Simulation summary

Rh cluster of 5 atoms on θ-TaN(0001) with the next N layer fully replaced by NH, most stable 3D or vertical isomer by PBEsol (remark: an idealized termination) -> r_min(Rh-Rh) within the cluster 2.35 Å, nearest-neighbor distance to a surface H atom 2.12 Å, net Bader charge of the cluster 0.26 e, total Hirshfeld spin moment of the cluster 3.0 Bohr magnetons, cluster–support adhesion energy, E_adh (gas-phase cluster fixed in the adsorbed geometry as reference, positive for binding) 3.05 eV
TiN(100)-supported Rh_5 cluster (bare support), most stable 3D or vertical isomer by r²SCAN+rVV10 -> r_min(Rh-Rh) within the cluster 2.57 Å, nearest-neighbor distance to a surface N atom 1.96 Å, net Bader charge of the cluster -1.38 e, total Hirshfeld spin moment of the cluster 0.0 Bohr magnetons, cluster–support adhesion energy, E_adh (gas-phase cluster fixed in the adsorbed geometry as reference, positive for binding) 10.65 eV